1. amorphous indium gallium zinc oxide with an atomic ratio of In:Ga:Zn = 5:1:3, O atom (bonded to 2 In and 2 Zn; 3.02 Å from the defect) at interstitial H (charge -1; as a hydroxyl; nearest metals Zn at 2.4 Å, In at 2.5 Å, In at 2.6 Å, In at 2.9 Å and In at 3.1 Å): r2SCAN (remark: such values missed their lab check; a learned potential made the glass; it may ionize in a larger cell; metals trap two of the electrons, and in HSE06 such forms are almost never as stable as charge +1; includes a lasting rearrangement of the glass) quadrupole coupling C_Q of ¹⁷O 3.87 MHz, field-gradient asymmetry η 0.69
2. β-Ga2O3 (C2/m) with W on 2.5% of the Ga sites (9.5×10²⁰ cm⁻³), periodic array of neutral dopants, site beside 6 O, at the undoped r2SCAN lattice, no spin-orbit coupling: LAK on r2SCAN geometries (remark: not checked against measurements; dopant states pin the Fermi level, so the carrier count is an estimate) mean energy of the majority-spin W d level in the conduction band (above the valence band edge) 3.40 eV, bottom of the majority-spin W d level in the conduction band (above the valence band edge) 3.36 eV, top of the majority-spin W d level in the conduction band (above the valence band edge) 3.45 eV, filling of the majority-spin W d level in the conduction band 96 %, share on W of the majority-spin W d level in the conduction band 78 %